| compound | space group | system | method | computed band gap Eg [eV] | measured |
|---|---|---|---|---|---|
| SnCdPb2Te4 | No. 99 | -0.8% biaxial strain in the (110) plane | HSE06 | 0.00 | - |
| CoIrMoW | No. 47 | on the lattice of WMoIrPt | HSE06 | 0.00 | - |
| MoTl2O2S2 | No. 15 | - | HSE12s | 2.94 | - |
| Sn2Ir | No. 140 | - | HSEsol+SOC | 0.00 | Sn2Ir (Fm-3m): band gap 0 eV (a metal, no gap) |